| Crystal | Method | Second-order elastic constant C$_{33}$ [GPa] | Second-order elastic constant C$_{44}$ [GPa] | Poisson's ratio from the Hill-averaged bulk and shear moduli | Empirically estimated Vickers hardness [GPa] | Polycrystalline longitudinal sound velocity [km s⁻¹] | v$_t$ (polycrystal) [km s⁻¹] |
|---|---|---|---|---|---|---|---|
| chalcopyrite-ordered GaInAs$_2$ | DFT-r2SCAN | 97.57 | 47.98 | 0.263 | 5.588 | 4.595 | 2.607 |